Simulation summary

We ran rev-vdW-DF2 on the reaction Al(CH3)3* → Al(CH3)2* + CH3* on Al/Ni-terminated NiAl(110) precovered with 3.2 CH2CHCH2 per nm² (0.94 nm² cell) (remark: this method missed its lab check on clean surfaces' barriers; the saddle has no imaginary mode on a rigid slab) and found that its Ea from the adsorbed reactant is 0.31 eV and its ETS relative to the gas-phase reactant is -0.31 eV.
When BH₂Cl(ads) → BH₂(ads) + Cl(ads) on the Rh(211) surface is calculated with optB88-vdW//rev-vdW-DF2 (remark: the same calculation in rev-vdW-DF2 missed its lab check), the Ea from the adsorbed reactant is 0.22 eV and the ETS relative to the gas-phase reactant is -2.10 eV.
When the splitting of surface-bound AlH₂(N(CH₃)₃) into surface-bound AlH₂ and N(CH₃)₃ fragments on the (0001) face of ruthenium is calculated with r2SCAN+rVV10//rev-vdW-DF2 (remark: the same calculation in rev-vdW-DF2 missed its lab check), the Ea from the adsorbed reactant is 1.54 eV.
When the reaction ring-C6* → chain-C6* on Al-terminated θ-CuAl2(001) (chain-C6: a chain of bare carbon atoms, ring-C6: a ring of bare carbon atoms) is calculated with RPBE//rev-vdW-DF2 (remark: the surface itself rearranges), the Ea from the adsorbed reactant is 1.23 eV.
We ran r2SCAN+rVV10//rev-vdW-DF2 on the splitting of surface-bound Si₂H₆ into 2 surface-bound SiH₃ fragments on molybdenum(110) with a pre-existing fluorine coverage of 7.1 atoms per nm² (1.12 nm² surface supercell) (remark: the same calculation in rev-vdW-DF2 missed its lab check on clean surfaces' barriers; the layer rearranges into a higher form than its reference, and a lower one may exist; an adsorbate has partly split; an adsorbed state may be short-lived; it may split as it lands; further bonds break past the saddle) and found that its Ea from the adsorbed reactant is 0.37 eV.
We ran r2SCAN+rVV10//rev-vdW-DF2 on CH₃N* dissociation to CH₃* and N* on C54-phase TiSi₂(131) with mixed Si/Ti termination (indexed with a < b < c) (remark: the same calculation in rev-vdW-DF2 missed its lab check) and found that its Ea from the adsorbed reactant is 1.65 eV.
When the reaction Mo(OH)* → Mo* + OH* on Mo/Si-terminated tetragonal MoSi2(110) is calculated with optB88-vdW//rev-vdW-DF2 (remark: the same calculation in rev-vdW-DF2 missed its lab check), the Ea from the adsorbed reactant is 0.90 eV.
We ran rev-vdW-DF2 on the reaction Al(CH3)F2* → Al(CH3)F* + F* on W(110) (remark: this method missed its lab check) and found that its Ea from the adsorbed reactant is 0.63 eV and its ETS relative to the gas-phase reactant is -1.22 eV.
When the step with initial state cyclo[C(CH₂CH₃)(O)CHCCHCH]* and final state CH₃CH₂C(O)CHCCHCH* on Ir (211) is calculated with rev-vdW-DF2 (remark: this method missed its lab check), the Ea from the adsorbed reactant is 0.83 eV.
We ran r2SCAN+rVV10//rev-vdW-DF2 on the reaction BO* → B* + O* on Ni/Si-terminated NiSi(111) (remark: the same calculation in rev-vdW-DF2 missed its lab check; the barrier may be too low, as DFT didn't follow the whole path) and found that its Ea from the adsorbed reactant is 1.43 eV.
When the dissociation of adsorbed HF into adsorbed F and H on Al-terminated Al₃Ta(110) is calculated with r2SCAN+rVV10//rev-vdW-DF2 (remark: the same calculation in rev-vdW-DF2 missed its lab check), the Ea from the adsorbed reactant is 0.08 eV and the ETS relative to the gas-phase reactant is -0.23 eV.
We ran optB88-vdW//rev-vdW-DF2 on breakdown of CH₃C(CH₃)NC(CH₃)(O)O already adsorbed on copper (111) into CH₃C(CH₃)N* and CH₃C(O)O* (remark: the same calculation in rev-vdW-DF2 missed its lab check) and found that its Ea from the adsorbed reactant is 0.23 eV.